Calculated properties

At the HSE06 level, orthorhombic CsMgAgS2 [Cmme, no. 67] (+1.5% biaxial strain in the (010) plane) shows a lattice parameter along the a axis of 6.383 angstrom, a b of 14.25 angstrom, a c-axis lattice parameter of 6.357 angstrom, a mass density of 3.783 g/cm^3, a mean nearest-neighbour distance of 2.645 angstrom and a minimum distance from S to its nearest neighbors of 2.380 angstrom. According to PBEsol+D3, monoclinic ordered RbKAgAs0.5P0.5 [Pm, no. 6] has a mean atomic volume of 29 A^3/atom.